First-principles data

formula & symmetry & case & functional & remark & surface energy [J/m²] \\
\hline
LuTeH & P-6m2 & (11-20) facet, 9.6 Å film & SevenNet-l3i5 (machine-learned potential) & - & 0.66 \\
NbVMo3 & Cmcm & (010) facet, 15.6 Å film & r²SCAN+rVV10 & - & 3.50 \\
Ca2VO4 & Pbam & (010) surface, 4.6 Å film & LDA+U & doubtful: it includes the strain energy of another functional's geometry & 1.71 \\
chromium(II) bromide (CrBr2) & P42/mnm & (001) facet, 7.5 Å film & HISS & doubtful: it includes the strain energy of another functional's geometry & 0.58 \\
Sr2CdSb2 & Cmc21 & (100) facet, 9.5 Å film & HISS & doubtful: it includes the strain energy of another functional's geometry & 0.75 \\
VHf2TaC4 & R-3m & (11-20) facet, 6.3 Å film & PBEsol & - & 3.54 \\
CaMgAu2 & R-3m & (11-20) facet, 7.0 Å film & BLYP & doubtful: it includes the strain energy of another functional's geometry & 0.71 \\
ScZrRuIn & P4mm & (110) facet, 9.1 Å film & r2SCAN & - & 1.59 \\